Relaxed structures from a DFT study of Ni on Ga's site at the Ga core of the perfect 60° dislocation in GaAs (F-43m)

They can include metastable forms and reference structures, such as a clean host or a free molecule. Learned potentials proposed many of the starting structures, and made any amorphous part.

The defect in the dipole's cell (As288Ga287Ni, net moment 1 μB), relaxed in r2SCAN:
576
Lattice="18.9511 -19.7375 -0.8986 22.6495 19.7375 0.508 0 0 16.0337" pbc="T T T"
As 24.89 -0.427 -0.209
As 23.03 -3.705 0.011
Ga 18.344 -2.88 -0.001
Ga 25.339 -2.87 0.018
Ga 23.187 -6.17 0.14
As 16.106 -3.752 0.087
As 20.633 -16.862 0.215
Ga 23.017 -16.029 0.21
As 23.184 -13.562 0.238
As 25.603 -10.282 0.23
Ga 20.928 -9.452 0.224
As 20.879 -6.991 0.163
As 27.951 -6.936 0.202
Ga 16.273 -6.191 0.225
As 30.308 -3.48 0.173
Ga 16.094 -16.035 0.285
As 16.265 -13.582 0.335
Ga 25.55 -12.772 0.252
Ga 18.572 -12.741 0.271
As 18.622 -10.285 0.27
Ga 27.949 -9.452 0.268
Ga 30.29 -6.023 0.262
Ga 14.075 -9.474 0.391
As 14.016 -7.053 0.393
Ga 11.645 -3.017 0.418
As 11.138 -0.642 0.382
As 11.792 -10.279 0.517
Ga 32.801 -2.783 0.464
Ga 9.475 -6.368 0.625
As 7.163 -7.049 0.729
As 9.471 -3.986 0.747
As 40.399 -0.437 0.672
As 33.295 -0.335 0.713
Ga 35.814 0.475 0.743
Ga 5.165 -2.858 0.879
As 36.416 2.881 0.866
Ga 32.181 3.972 1.034
Ga 34.457 7.055 0.97
As 5.701 -0.441 1.075
Ga 8.13 0.329 1.069
Ga 1.179 0.442 1.052
As 8.82 2.74 1.139
As 29.942 3.137 1.144
As 32.152 6.364 1.075
As 11.315 5.998 1.249
Ga 27.571 7.071 1.247
Ga 29.817 10.281 1.169
Ga 11.358 3.447 1.265
Ga 13.652 6.919 1.324
As 13.656 9.44 1.271
As 27.527 9.492 1.261
Ga 15.999 10.273 1.346
Ga 25.329 13.588 1.343
Ga 25.466 3.738 1.411
As 18.408 6.152 1.405
As 25.323 6.184 1.353
Ga 20.715 6.982 1.402
As 20.669 9.443 1.375
Ga 22.974 10.28 1.352
As 23.025 12.737 1.381
As 16.056 12.764 1.351
Ga 18.417 13.558 1.396
As 25.497 16.04 1.423
As 14.452 -0.543 1.546
As 16.259 2.833 1.461
As 23.229 2.857 1.504
Ga 18.561 3.685 1.49
As 18.605 16.023 1.459
Ga 20.98 16.862 1.468
As 21.391 -0.44 1.75
Ga 16.683 0.385 1.667
Ga 23.653 0.418 1.737
As 28.508 -0.32 1.784
Ga 30.647 0.895 1.775
As 19.528 -3.716 2.024
Ga 21.806 -2.882 1.985
As 26.625 -3.645 2.062
Ga 14.936 -2.928 2.073
Ga 28.973 -2.767 2.123
Ga 19.524 -16.023 2.226
Ga 22.037 -12.734 2.243
As 22.094 -10.268 2.23
Ga 24.425 -9.452 2.224
As 17.423 -7.015 2.229
As 24.397 -6.973 2.16
Ga 19.702 -6.172 2.159
Ga 26.725 -6.131 2.183
As 17.183 -16.884 2.266
As 19.705 -13.564 2.266
As 29.117 -10.324 2.292
Ga 17.481 -9.463 2.28
As 31.472 -6.893 2.302
Ga 15.166 -12.741 2.355
As 15.194 -10.302 2.381
Ga 12.873 -6.261 2.415
Ga 33.843 -6.107 2.447
As 12.752 -3.849 2.402
Ga 10.642 -9.517 2.545
As 33.982 -3.613 2.489
As 10.615 -7.119 2.602
Ga 36.422 -2.856 2.562
As 36.917 -0.425 2.701
Ga 39.315 0.423 2.68
Ni 32.756 0.703 2.665
Ga 6.073 -6.207 2.757
Ga 8.459 -3.095 2.794
As 6.156 -3.776 2.857
Ga 35.374 3.766 2.895
As 2.256 -0.416 3.048
As 33.088 2.97 3.028
As 35.518 6.196 2.958
As 9.045 -0.728 3.096
Ga 4.639 0.435 3.077
As 5.198 2.861 3.109
Ga 7.65 3.616 3.138
Ga 31.003 7.117 3.098
Ga 28.792 3.88 3.181
As 7.758 6.108 3.162
As 28.732 6.295 3.227
Ga 10.138 6.885 3.233
As 30.968 9.518 3.151
As 12.671 2.703 3.308
As 24.115 9.454 3.347
Ga 12.487 10.314 3.255
Ga 26.396 10.306 3.28
As 26.425 12.741 3.329
Ga 13.151 0.233 3.429
As 26.623 2.905 3.416
Ga 14.992 3.634 3.422
As 14.88 6.12 3.352
As 21.888 6.158 3.41
Ga 17.208 6.966 3.395
Ga 24.168 7.004 3.36
As 17.178 9.445 3.358
Ga 19.508 10.264 3.379
As 19.567 12.73 3.396
Ga 21.897 13.564 3.394
Ga 24.423 16.888 3.441
As 19.776 2.856 3.518
Ga 22.051 3.702 3.488
As 22.087 16.022 3.46
As 17.912 -0.445 3.718
Ga 20.175 0.409 3.709
Ga 27.151 0.5 3.694
As 24.903 -0.424 3.761
As 23.029 -3.704 4.018
Ga 18.343 -2.88 4.006
Ga 25.337 -2.867 4.019
Ga 23.188 -6.168 4.147
As 16.106 -3.752 4.095
As 20.635 -16.862 4.221
Ga 23.018 -16.028 4.216
As 23.186 -13.56 4.246
As 25.607 -10.277 4.238
Ga 20.93 -9.451 4.232
As 20.88 -6.989 4.171
As 27.961 -6.923 4.211
Ga 16.272 -6.192 4.233
As 30.341 -3.443 4.19
Ga 16.107 -16.03 4.281
As 16.272 -13.578 4.343
Ga 25.552 -12.769 4.26
Ga 18.577 -12.739 4.278
As 18.625 -10.283 4.278
Ga 27.953 -9.442 4.276
Ga 30.301 -5.993 4.276
Ga 14.071 -9.476 4.399
As 14.015 -7.054 4.402
Ga 11.645 -3.017 4.427
As 11.138 -0.642 4.391
As 11.787 -10.281 4.528
Ga 32.856 -2.65 4.472
Ga 9.475 -6.367 4.634
As 7.162 -7.048 4.737
As 40.403 -0.436 4.67
As 33.389 -0.185 4.674
Ga 35.846 0.466 4.712
As 9.47 -3.985 4.756
Ga 5.165 -2.858 4.887
As 36.443 2.875 4.857
Ga 32.143 3.978 5.033
Ga 34.442 7.052 4.981
As 5.701 -0.441 5.083
Ga 8.13 0.329 5.077
Ga 1.18 0.441 5.056
As 8.82 2.741 5.148
As 32.132 6.367 5.083
As 29.911 3.118 5.182
Ga 27.571 7.072 5.245
Ga 29.816 10.283 5.177
Ga 11.359 3.447 5.274
As 11.316 5.999 5.258
Ga 13.653 6.92 5.333
As 13.657 9.442 5.28
As 27.526 9.493 5.266
Ga 25.329 13.589 5.349
Ga 25.462 3.736 5.414
As 18.409 6.151 5.412
As 25.323 6.183 5.358
Ga 20.715 6.981 5.409
As 20.67 9.443 5.382
Ga 15.999 10.276 5.352
Ga 22.975 10.28 5.358
As 23.025 12.737 5.388
As 16.058 12.768 5.353
Ga 18.419 13.562 5.402
As 25.497 16.041 5.43
As 16.259 2.833 5.468
As 23.225 2.857 5.506
Ga 18.562 3.685 5.495
As 18.604 16.027 5.459
Ga 20.981 16.863 5.472
As 14.451 -0.543 5.554
As 21.395 -0.439 5.747
Ga 16.683 0.384 5.674
Ga 23.661 0.419 5.719
As 28.31 -0.356 5.782
As 19.528 -3.714 6.032
Ga 21.805 -2.881 5.991
As 26.612 -3.658 6.068
Ga 14.936 -2.929 6.081
Ga 28.956 -2.773 6.119
Ga 30.299 0.915 6.109
Ga 19.527 -16.023 6.233
As 22.093 -10.269 6.238
Ga 24.424 -9.455 6.232
As 17.426 -7.01 6.237
As 24.392 -6.978 6.168
Ga 19.704 -6.169 6.167
Ga 26.719 -6.138 6.191
As 17.188 -16.883 6.27
As 19.707 -13.565 6.274
Ga 22.037 -12.735 6.251
As 29.119 -10.32 6.299
Ga 17.486 -9.456 6.288
As 31.477 -6.887 6.309
Ga 15.181 -12.723 6.362
As 15.202 -10.29 6.388
Ga 12.872 -6.261 6.424
Ga 33.848 -6.099 6.444
As 12.752 -3.849 6.41
As 34.002 -3.602 6.48
Ga 10.64 -9.516 6.554
As 10.615 -7.118 6.611
Ga 36.438 -2.853 6.572
As 36.944 -0.423 6.688
Ga 39.33 0.424 6.683
Ga 6.073 -6.207 6.766
Ga 8.458 -3.095 6.803
Ga 32.602 0.749 6.816
As 6.154 -3.775 6.866
Ga 35.461 3.798 6.886
As 33.171 3.106 7.014
As 35.541 6.22 6.962
As 9.044 -0.728 7.105
As 2.257 -0.415 7.055
Ga 4.639 0.435 7.085
As 5.199 2.862 7.116
Ga 7.65 3.617 7.146
Ga 30.993 7.122 7.107
Ga 28.757 3.916 7.18
As 7.759 6.11 7.17
As 28.715 6.321 7.242
Ga 10.139 6.887 7.24
As 30.965 9.523 7.161
As 12.672 2.703 7.317
Ga 12.488 10.318 7.263
Ga 26.395 10.307 7.285
As 26.424 12.743 7.337
Ga 13.152 0.233 7.438
As 26.601 2.912 7.432
Ga 14.994 3.633 7.43
As 14.882 6.12 7.36
As 21.888 6.158 7.417
Ga 17.209 6.966 7.402
Ga 24.167 7.005 7.365
As 17.179 9.445 7.364
As 24.115 9.455 7.355
Ga 19.509 10.265 7.386
As 19.568 12.731 7.403
Ga 21.897 13.565 7.402
Ga 24.424 16.888 7.449
As 19.774 2.856 7.524
Ga 22.049 3.701 7.494
As 22.087 16.023 7.466
As 17.914 -0.446 7.723
Ga 20.177 0.41 7.711
Ga 27.056 0.495 7.721
As 24.836 -0.435 7.782
As 23.022 -3.71 8.026
Ga 18.343 -2.88 8.014
Ga 25.328 -2.872 8.026
As 16.105 -3.752 8.103
As 20.637 -16.861 8.229
Ga 23.019 -16.028 8.225
As 25.607 -10.278 8.246
Ga 20.929 -9.453 8.24
As 20.878 -6.992 8.18
As 27.96 -6.924 8.219
Ga 16.272 -6.192 8.241
Ga 23.184 -6.173 8.156
As 30.34 -3.438 8.196
Ga 16.121 -16.034 8.292
As 16.276 -13.579 8.349
As 23.187 -13.56 8.254
Ga 25.552 -12.769 8.268
Ga 18.58 -12.74 8.286
As 18.625 -10.284 8.286
Ga 27.953 -9.444 8.285
Ga 30.301 -5.995 8.282
Ga 14.072 -9.475 8.407
As 14.015 -7.053 8.41
Ga 11.645 -3.016 8.436
As 11.138 -0.641 8.4
As 11.787 -10.282 8.535
Ga 32.878 -2.738 8.496
Ga 9.475 -6.367 8.643
As 7.162 -7.046 8.747
As 40.41 -0.435 8.679
Ga 35.917 0.446 8.72
As 9.47 -3.985 8.765
As 33.517 -0.323 8.758
Ga 5.163 -2.858 8.896
As 36.461 2.87 8.865
Ga 32.135 3.985 9.045
Ga 34.446 7.051 8.986
As 5.697 -0.44 9.093
Ga 8.127 0.329 9.087
Ga 1.184 0.442 9.065
As 32.131 6.371 9.089
As 8.819 2.741 9.156
As 29.897 3.128 9.168
Ga 29.814 10.285 9.188
Ga 11.359 3.447 9.282
As 11.316 5.999 9.265
Ga 13.653 6.92 9.34
Ga 27.558 7.086 9.26
As 13.658 9.442 9.287
As 27.521 9.504 9.278
Ga 25.445 3.743 9.426
As 18.41 6.151 9.42
As 25.315 6.188 9.37
Ga 20.717 6.981 9.418
As 20.67 9.444 9.391
Ga 16 10.276 9.356
Ga 22.975 10.281 9.368
As 23.024 12.738 9.398
As 16.059 12.769 9.354
Ga 18.42 13.56 9.409
Ga 25.329 13.589 9.359
As 25.495 16.041 9.439
As 16.261 2.833 9.478
As 23.213 2.859 9.519
Ga 18.564 3.684 9.506
As 18.612 16.025 9.468
Ga 20.986 16.865 9.482
As 14.456 -0.542 9.563
Ga 16.689 0.385 9.683
Ga 23.625 0.42 9.741
As 21.371 -0.443 9.763
As 28.279 -0.359 9.781
As 19.525 -3.717 10.041
Ga 21.8 -2.884 10
As 26.608 -3.66 10.075
Ga 14.937 -2.928 10.09
Ga 28.951 -2.774 10.126
Ga 30.267 0.914 10.062
Ga 19.533 -16.023 10.244
As 22.093 -10.27 10.247
Ga 24.424 -9.456 10.24
As 17.424 -7.012 10.246
As 24.391 -6.98 10.176
Ga 19.702 -6.172 10.176
Ga 26.718 -6.141 10.198
As 17.198 -16.883 10.282
As 19.709 -13.565 10.283
Ga 22.038 -12.736 10.26
As 29.118 -10.324 10.308
Ga 17.485 -9.458 10.295
As 31.476 -6.894 10.316
Ga 15.182 -12.727 10.368
As 15.201 -10.292 10.396
Ga 12.873 -6.261 10.432
As 12.753 -3.848 10.419
Ga 33.852 -6.128 10.46
As 34.012 -3.645 10.506
Ga 10.641 -9.516 10.562
As 10.616 -7.118 10.619
Ga 36.446 -2.866 10.584
As 36.97 -0.436 10.712
Ga 39.347 0.422 10.7
Ga 6.073 -6.207 10.776
Ga 8.458 -3.095 10.811
Ga 32.566 0.734 10.779
As 6.155 -3.776 10.875
Ga 35.461 3.792 10.886
As 33.171 3.086 11.008
As 35.54 6.214 10.967
As 9.044 -0.728 11.113
As 2.249 -0.413 11.07
Ga 4.634 0.435 11.097
As 5.195 2.861 11.127
Ga 30.996 7.122 11.116
Ga 7.648 3.616 11.156
Ga 28.751 3.922 11.177
As 7.757 6.108 11.179
As 28.715 6.326 11.246
Ga 10.138 6.884 11.249
As 30.966 9.523 11.17
As 12.672 2.703 11.325
Ga 12.487 10.312 11.27
Ga 26.393 10.309 11.3
As 26.423 12.744 11.348
Ga 13.153 0.233 11.446
As 26.598 2.914 11.436
Ga 14.994 3.633 11.438
As 14.882 6.119 11.368
As 21.887 6.159 11.43
Ga 17.209 6.966 11.41
Ga 24.166 7.006 11.38
As 17.179 9.445 11.371
As 24.114 9.456 11.366
Ga 19.508 10.265 11.395
As 19.567 12.733 11.413
Ga 21.896 13.566 11.412
As 19.775 2.856 11.539
Ga 22.049 3.702 11.511
As 22.085 16.026 11.48
Ga 24.422 16.889 11.46
As 17.914 -0.445 11.74
Ga 20.177 0.41 11.734
Ga 27.041 0.497 11.726
As 24.826 -0.437 11.79
As 23.019 -3.711 12.035
Ga 18.344 -2.88 12.024
Ga 25.324 -2.875 12.034
As 16.106 -3.752 12.113
As 20.632 -16.861 12.244
Ga 23.016 -16.029 12.237
Ga 20.928 -9.454 12.248
As 20.876 -6.993 12.188
As 27.957 -6.929 12.227
Ga 23.183 -6.175 12.164
As 30.334 -3.449 12.2
Ga 16.119 -16.035 12.299
As 23.185 -13.562 12.264
Ga 25.55 -12.771 12.278
Ga 18.578 -12.741 12.294
As 18.624 -10.285 12.294
As 25.605 -10.28 12.255
Ga 27.952 -9.448 12.293
Ga 16.272 -6.192 12.25
Ga 30.298 -6.005 12.289
As 16.275 -13.581 12.357
Ga 14.072 -9.477 12.415
As 14.015 -7.055 12.418
Ga 11.645 -3.016 12.444
As 11.139 -0.641 12.407
As 11.787 -10.285 12.542
Ga 32.866 -2.758 12.5
Ga 9.475 -6.367 12.651
As 40.394 -0.434 12.71
As 33.502 -0.337 12.716
Ga 35.904 0.446 12.72
As 7.163 -7.048 12.756
As 9.471 -3.985 12.773
Ga 5.164 -2.858 12.905
As 36.458 2.868 12.869
Ga 32.142 3.971 13.044
Ga 34.447 7.048 12.993
As 5.699 -0.441 13.101
Ga 8.128 0.329 13.094
Ga 1.175 0.442 13.085
As 32.135 6.36 13.094
As 8.819 2.74 13.164
As 29.897 3.132 13.156
Ga 29.817 10.282 13.198
Ga 11.359 3.446 13.29
As 11.315 5.997 13.274
Ga 13.653 6.917 13.348
Ga 27.566 7.079 13.272
As 13.658 9.437 13.295
As 27.524 9.499 13.289
Ga 25.46 3.739 13.443
As 18.408 6.153 13.43
As 25.321 6.185 13.382
Ga 20.715 6.982 13.428
As 20.669 9.444 13.4
Ga 16.002 10.266 13.368
Ga 22.973 10.281 13.378
As 23.024 12.738 13.407
As 16.061 12.754 13.371
Ga 18.419 13.558 13.423
Ga 25.328 13.589 13.369
As 25.496 16.041 13.448
As 16.259 2.833 13.487
As 23.225 2.858 13.533
Ga 18.562 3.686 13.516
As 18.606 16.025 13.49
Ga 20.981 16.864 13.497
As 14.452 -0.543 13.572
Ga 16.684 0.385 13.694
As 21.393 -0.438 13.784
As 28.271 -0.373 13.775
Ga 23.657 0.422 13.77
Ga 21.806 -2.881 14.013
Ga 30.25 0.91 14.021
As 19.529 -3.715 14.051
As 26.604 -3.666 14.082
Ga 14.937 -2.929 14.099
Ga 28.946 -2.788 14.13
Ga 24.421 -9.458 14.249
As 24.388 -6.982 14.184
Ga 19.704 -6.17 14.185
Ga 26.715 -6.146 14.206
As 17.175 -16.883 14.3
Ga 19.52 -16.024 14.257
As 19.702 -13.566 14.293
Ga 22.034 -12.737 14.269
As 22.09 -10.272 14.256
As 29.116 -10.327 14.316
Ga 17.485 -9.459 14.304
As 17.425 -7.012 14.255
As 31.473 -6.903 14.324
Ga 15.179 -12.729 14.375
As 15.2 -10.294 14.404
Ga 12.873 -6.262 14.44
As 12.752 -3.849 14.427
Ga 33.848 -6.133 14.469
As 33.995 -3.649 14.518
Ga 10.643 -9.518 14.569
As 10.616 -7.12 14.627
Ga 36.423 -2.864 14.601
Ga 39.304 0.425 14.726
Ga 32.551 0.716 14.724
Ga 6.073 -6.207 14.784
Ga 8.458 -3.095 14.82
As 36.893 -0.424 14.752
As 6.155 -3.776 14.883
Ga 35.454 3.786 14.89
As 33.168 3.065 15.013
As 35.538 6.21 14.974
As 9.045 -0.728 15.121
As 2.256 -0.416 15.078
Ga 4.639 0.435 15.104
As 5.198 2.861 15.135
Ga 31.007 7.112 15.125
Ga 7.649 3.616 15.164
Ga 28.778 3.906 15.191
As 7.757 6.107 15.187
As 30.97 9.515 15.179
As 12.671 2.703 15.333
As 28.727 6.313 15.258
Ga 10.138 6.883 15.257
Ga 12.486 10.307 15.277
Ga 26.395 10.306 15.309
Ga 14.992 3.633 15.447
As 14.88 6.119 15.377
As 21.888 6.158 15.437
Ga 17.208 6.965 15.421
Ga 24.167 7.006 15.388
As 17.178 9.444 15.385
As 24.114 9.455 15.374
Ga 19.507 10.263 15.405
As 19.567 12.73 15.423
As 26.424 12.742 15.356
Ga 21.897 13.564 15.421
Ga 13.151 0.233 15.455
As 19.776 2.857 15.546
As 26.624 2.902 15.451
Ga 22.051 3.701 15.52
As 22.087 16.022 15.488
Ga 24.423 16.888 15.469
As 17.913 -0.445 15.746
Ga 20.175 0.411 15.741
Ga 27.132 0.493 15.779
